r²SCAN + transition-state theory with r²SCAN vibrations gives diplatinum silicide (No. 139) (0.2 at% Si above stoichiometry) (remark: this method missed its lab check on diffusion in compounds; a lower path may exist) an Arrhenius activation energy of the c-axis mass-transport diffusion coefficient of Pt (not the tracer coefficient) at 300 °C of 1.09 eV, a log₁₀(D_c / cm² s⁻¹) for net Pt transport at 100 °C (non-tracer) of -19.7, a log₁₀(D_c / cm² s⁻¹) for net Pt transport at 300 °C (non-tracer) of -14.5, a log₁₀(D_c / cm² s⁻¹) for net Pt transport at 400 °C (non-tracer) of -13.1, an Arrhenius pre-exponential term for net Pt transport diffusivity along [001], not tracer diffusivity of 1e-05 cm²/s and a ΔV* for Pt diffusion ∥ c (net transport, not tracer) of 0.40 atomic volumes.

r²SCAN + transition-state theory with r²SCAN vibrations predicts that Pt2Al3 (No. 164) (0.2 at% Al above stoichiometry) (remark: this method missed its lab check on diffusion in compounds; a lower path may exist) has an activation energy for net-transport (non-tracer) diffusion of Pt in the basal plane at 300 °C of 2.80 eV, a log10[D_Pt (cm² s⁻¹)] for net mass transport, not tracer diffusion, at 100 °C, ⊥ c of -41.9, a log10[D_Pt (cm² s⁻¹)] for net mass transport, not tracer diffusion, at 300 °C, ⊥ c of -28.7, a log10[D_Pt (cm² s⁻¹)] for net mass transport, not tracer diffusion, at 400 °C, ⊥ c of -25.1, a pre-exponential factor of the net-transport (non-tracer) diffusion coefficient of Pt in the basal plane of 8e-05 cm²/s and an activation volume for net-transport (non-tracer) diffusion of Pt in the basal plane of 0.68 atomic volumes.